DFT results

With r²SCAN + T-matrix and Boltzmann transport, we obtain for a Ga substitutional on Si (GaSi) in β-silicon nitride (defect charge -1, conc. 1E20 cm-3, w/o free-carrier scattering, directional avg.) (remark: this method missed its lab check on dopants that give free carriers; this method makes the pure crystal's conductivity far too high) a κL (300 K, defect mass perturbation only) of 127 W/m·K.
With HSE06 (partly with r²SCAN force constants) + T-matrix and Boltzmann transport, we obtain for Cl on O's site in β-Ga2O3 (C2/m) (threefold (two octahedral Ga neighbors) O site, charge +1, no free-carrier scattering, averaged over directions) (remark: the same calculation in r2SCAN missed its lab check on dopants that give free carriers; the defect's scattering is probably a little low) a κph (T = 300 K, n_def = 1 × 10¹⁷ cm⁻³) of 16.2 W/m·K, a kL (300 K, defect conc. 1e18 cm⁻³) of 16.2 W/m·K, a lattice heat conductivity for 1 × 10¹⁹ defects per cubic centimeter at 300 K of 16.1 W/m·K, a kph (300 K, defect conc. 1e20 cm⁻³) of 14.7 W/m·K and a lattice thermal conductivity (LTC) with 1 × 10^21 defects/cm^3 at T = 300 K of 9.99 W/m·K.
With r²SCAN + T-matrix and Boltzmann transport, we obtain for V on Al's site in wurtzite AlN (P63mc) (charge +2, no free-carrier scattering, 1e20 defects/cm³, averaged over directions) (remark: this method missed its lab check on dopants that give free carriers; the defect's scattering is probably a little low) a lattice thermal conductivity at 300 K with defect scattering from force-constant changes only of 257 W/m·K.
With HSE06 (partly with r²SCAN force constants) + T-matrix and Boltzmann transport, we obtain for Li on Ga's site in wurtzite GaN (P63mc) (charge -2, no free-carrier scattering, 1e20 defects/cm³, averaged over directions) (remark: the same calculation in r2SCAN missed its lab check on dopants that give free carriers; the defect's scattering is probably a little low) a lattice thermal conductivity at 300 K with defect scattering from force-constant changes only of 130 W/m·K.
With r²SCAN + T-matrix and Boltzmann transport, we obtain for a substitutional Ta atom (TaSi) in diamond cubic silicon (Fd3̄m, no. 227) (q = +1, Ta relaxed off-site, no electron–phonon scattering) (remark: this method missed its lab check on dopants that give free carriers; rough, as it's largely extrapolated to long waves) a lattice thermal conductivity (LTC) with 1 × 10^21 defects/cm^3 at T = 300 K of 13.6 W/m·K.
With PBEsol (partly with r²SCAN force constants) + T-matrix and Boltzmann transport, we obtain for a Hf substitutional on In (HfIn) in cubic indium arsenide (F4̄3m, no. 216) (net charge +1 per defect, number density 1 x 10^20/cm^3, scattering by free charge carriers excluded) (remark: the same calculation in r2SCAN missed its lab check on dopants that give free carriers; the host's gap nearly or wholly closes in this functional) a κL (300 K, defect mass perturbation only) of 17.0 W/m·K.
With PBEsol (partly with r²SCAN force constants) + T-matrix and Boltzmann transport, we obtain for an Au substitutional on Al (AuAl) in sapphire (alumina) (defect charge +2, conc. 1E20 cm-3, w/o free-carrier scattering, directional avg.) (remark: the same calculation in r2SCAN missed its lab check on dopants that give free carriers; the defect's scattering is probably a little low; may not be converged in the phonon mesh) a phonon thermal conductivity at 300 K with mean free paths limited to 20 nm by boundary scattering of 9.91 W/m·K, a phonon thermal conductivity at 300 K with mean free paths limited to 100 nm by boundary scattering of 14.2 W/m·K and a phonon thermal conductivity at 300 K with mean free paths limited to 1000 nm by boundary scattering of 19.4 W/m·K.
Calculations on a vacant Ga lattice site in ZB gallium arsenide (net charge -3 per defect, number density 1 x 10^20/cm^3, scattering by free charge carriers excluded) with PBEsol (partly with r²SCAN force constants) + T-matrix and Boltzmann transport (remark: the same calculation in r2SCAN missed its lab check on dopants that give free carriers; the defect's scattering is probably a little low; the change in the bonds probably reaches beyond the atoms calculated; from a small supercell, whose images affect the defect strongly; a lower structure may have been missed; this charge state may not be the stable one) yield a phonon thermal conductivity at 300 K with mean free paths limited to 20 nm by boundary scattering of 4.06 W/m·K, a phonon thermal conductivity at 300 K with mean free paths limited to 100 nm by boundary scattering of 6.64 W/m·K and a phonon thermal conductivity at 300 K with mean free paths limited to 1000 nm by boundary scattering of 10.4 W/m·K.
Calculations on an Y substitutional on C (YC) in 4H-silicon carbide (P6₃mc, no. 186) (4H structure, yttrium relaxes away from the quasi-cubic carbon site to resemble an interstitial next to a vacancy, net charge +3, ignoring scattering by free carriers, mean over all directions) with PBEsol (partly with r²SCAN force constants) + T-matrix and Boltzmann transport (remark: the same calculation in r2SCAN missed its lab check on dopants that give free carriers; the defect's scattering is probably a little low; rough, as it's largely extrapolated to long waves; from a small supercell, whose images affect the defect strongly; sensitive to a small gap between the defect's levels) yield a lattice thermal conductivity (LTC) with 1 × 10^21 defects/cm^3 at T = 300 K of 40.7 W/m·K.
Calculations on As on Zn's site in ZnInGaO4 (R3m) (ordered model, charge +1, no free-carrier scattering, averaged over directions) with PBEsol (partly with r²SCAN force constants) + T-matrix and Boltzmann transport (remark: the same calculation in r2SCAN missed its lab check on dopants that give free carriers; the defect's scattering is probably a little low; the real, disordered material conducts heat much less well; rough, as it relaxed to another structure than r2SCAN's; that move may be an artifact of one k-point) yield a κph (T = 300 K, n_def = 1 × 10¹⁷ cm⁻³) of 23.2 W/m·K, a kL (300 K, defect conc. 1e18 cm⁻³) of 22.9 W/m·K, a lattice heat conductivity for 1 × 10¹⁹ defects per cubic centimeter at 300 K of 20.7 W/m·K, a kph (300 K, defect conc. 1e20 cm⁻³) of 14.1 W/m·K and a lattice thermal conductivity (LTC) with 1 × 10^21 defects/cm^3 at T = 300 K of 6.32 W/m·K.
Calculations on a C substitutional on As (CAs) in B3 aluminum arsenide (net charge -1 per defect, number density 1 x 10^20/cm^3, scattering by free charge carriers excluded) with r²SCAN + T-matrix and Boltzmann transport (remark: this method missed its lab check on dopants that give free carriers; the defect's scattering is probably a little low) yield a phonon thermal conductivity at 300 K with mean free paths limited to 20 nm by boundary scattering of 6.89 W/m·K, a phonon thermal conductivity at 300 K with mean free paths limited to 100 nm by boundary scattering of 15.1 W/m·K and a phonon thermal conductivity at 300 K with mean free paths limited to 1000 nm by boundary scattering of 30.7 W/m·K.
With PBEsol (partly with r²SCAN force constants) + T-matrix and Boltzmann transport, we obtain for a Br substitutional on O (BrO) in periclase (magnesium oxide) (charge state +1, free-carrier scattering neglected) (remark: the same calculation in r2SCAN missed its lab check on dopants that give free carriers; the defect's scattering is probably a little low) a κph (T = 300 K, n_def = 1 × 10¹⁷ cm⁻³) of 54.2 W/m·K, a kL (300 K, defect conc. 1e18 cm⁻³) of 53.9 W/m·K, a lattice heat conductivity for 1 × 10¹⁹ defects per cubic centimeter at 300 K of 51.0 W/m·K, a kph (300 K, defect conc. 1e20 cm⁻³) of 37.6 W/m·K and a lattice thermal conductivity (LTC) with 1 × 10^21 defects/cm^3 at T = 300 K of 17.7 W/m·K.